Formula  Symmetry  Case  Functional  Result
Pt₄EuGe₂  Cmmm, no. 65  -  r²SCAN  heat of formation -0.65 eV per atom
PtHgO₂  P2₁/c, no. 14  -  r2SCAN+D4  average volume per atom 14.8 Å³/atom
Rb2LiIrF6  Fm-3m  gap: HSE06, wavelength: 589, thickness: 500  r2SCAN with independent particles and HSE06's gap, at 589 nm  refractive index at 589 nm (for photon energies below the direct gap) 1.59; birefringence at 589 nm (if below the direct band gap) 0.000
ReThNaH₆  F4̄3m, no. 216  pair: Na Th  PET-MAD, in a cluster expansion on structures that the potential relaxed and DFT didn't  critical temperature for disordering predicted by a machine-learned interatomic potential's cluster expansion 1696 K; temperature for complete loss of chemical long-range order from an MLIP cluster expansion (CE) 1812 K; anti-site defect concentration at T = 1000 K (MLIP-trained CE) 0.0 %; chemical ordering energy from a cluster expansion fitted to a machine-learning potential 49 meV per atom